DFT results

When Rh₃V₂ (#139) is calculated with r2SCAN, the mass per unit volume is 10.05 g/cm3, the average distance from each atom to its closest neighbor is 2.582 Å, the lattice parameter a is 2.742 Å, the unit cell dimension c is 18.05 Å and the avg. NN distance at the Rh site (12 neighbors) is 2.700 Å.

We ran PBEsol on Cu₃Zn₄ (#139) (uniaxially strained by +1.5% along [110]) and found that its computed energy band gap is 0.0 eV.